When Y2ZnSnGe [Pmmn] is calculated with r²SCAN, the Zn–Ge nearest-neighbor distance is 2.45 Å, the Zn–Sn nearest-neighbor distance is 2.63 Å and the Y–Ge nearest-neighbor distance is 2.95 Å.
We ran r²SCAN on Ba2InF8 [C2/m] and found that its shortest F–F bond length is 1.94 Å, its In–F nearest-neighbor distance is 2.04 Å and its Ba–F nearest-neighbor distance is 2.65 Å.
We ran r²SCAN on CaRhAsF [P4/nmm] and found that its Ca–F nearest-neighbor distance is 2.36 Å and its Rh–As nearest-neighbor distance is 2.44 Å.
When NdSmBr5 [P21/m] is calculated with r2SCAN+rVV10, the Sm–Br nearest-neighbor distance is 2.91 Å and the Nd–Br nearest-neighbor distance is 2.99 Å.
When Sr3(SeO3)2Cl2 [C2] is calculated with r²SCAN, the Se–O nearest-neighbor distance is 1.68 Å, the Sr–O nearest-neighbor distance is 2.49 Å and the Sr–Cl nearest-neighbor distance is 3.04 Å.
When UBrCl4 [P-1] is calculated with r2SCAN+rVV10, the U–Cl nearest-neighbor distance is 2.47 Å and the U–Br nearest-neighbor distance is 2.61 Å.
When La3NiPt8 [Cm] is calculated with r²SCAN, the Ni–Pt nearest-neighbor distance is 2.66 Å, the shortest Pt–Pt bond length is 2.66 Å and the La–Pt nearest-neighbor distance is 2.98 Å.
We ran r²SCAN on Y8C3Se4S [R-3m] and found that its Y–C nearest-neighbor distance is 2.55 Å, its Y–S nearest-neighbor distance is 2.72 Å and its Y–Se nearest-neighbor distance is 2.82 Å.
When Zr2CP [R-3m] is calculated with r²SCAN, the Zr–C nearest-neighbor distance is 2.38 Å and the Zr–P nearest-neighbor distance is 2.64 Å.
When Y2Pd3Ga5 [Cmc21] is calculated with r²SCAN, the Pd–Ga nearest-neighbor distance is 2.53 Å, the Y–Pd nearest-neighbor distance is 2.86 Å and the Y–Ga nearest-neighbor distance is 3.00 Å.
When InTcI6 [C2/m] is calculated with r2SCAN+rVV10, the Tc–I nearest-neighbor distance is 2.75 Å and the In–I nearest-neighbor distance is 2.93 Å.
We ran r2SCAN+U on CuMgMn3O8 [C2/m] and found that its Mn–O nearest-neighbor distance is 1.90 Å, its Cu–O nearest-neighbor distance is 1.97 Å and its Mg–O nearest-neighbor distance is 2.05 Å.
We ran r²SCAN on ErWB4 [Pbam] and found that its shortest B–B bond length is 1.76 Å, its W–B nearest-neighbor distance is 2.35 Å and its Er–B nearest-neighbor distance is 2.65 Å.
We ran r²SCAN on Cd5(BO3)3Cl [Cm] and found that its B–O nearest-neighbor distance is 1.38 Å, its Cd–O nearest-neighbor distance is 2.17 Å and its Cd–Cl nearest-neighbor distance is 2.57 Å.
We ran r²SCAN on Mg6AgAu5 [Cmmm] and found that its Mg–Au nearest-neighbor distance is 2.79 Å and its Mg–Ag nearest-neighbor distance is 2.86 Å.
We ran r²SCAN on Sc2MgZrRh4 [R-3m] and found that its Sc–Rh nearest-neighbor distance is 2.70 Å, its Zr–Rh nearest-neighbor distance is 2.71 Å and its Mg–Rh nearest-neighbor distance is 2.79 Å.